Compound; Space group; System; Functional; Remark; Result; lab value
Bi2Te2Se; P2_1/m; (010) surface, 8.7 Å film; HSE12s; doubtful: the cells may differ in a second way, such as a distortion that only some of them made, so their differences needn't come from the stated change; calculated energy band gap 1.10 eV; bulk Bi2Te2Se (R-3m): band gap = 0.29 eV (maximum of Bi2Te3-Bi2Se3 alloy series, near this composition)
Mn2Zr2CGe2; I4/mmm; -; DFT-LDA; -; "density of electronic states g(E) within roughly 0.2 eV on either side of the Fermi level 0.735 states/eV per atom; spin polarization ratio near the Fermi energy -3.98 %; highest spin moment of any atom 1.552 Bohr magnetons"; -
Ca3LaZn8; P3; neutral vacant zinc site (site 3 of 4), 36-atom cell; r²SCAN+SOC; -; density of electronic states g(E) within roughly 0.4 eV on either side of the Fermi level 0.466 states/eV per atom; -
TaPt2Pd; Pmmn; -; DFT (PBEsol); -; lowest zone-centre optic mode frequency (negative when imaginary) 97.04 cm^-1; -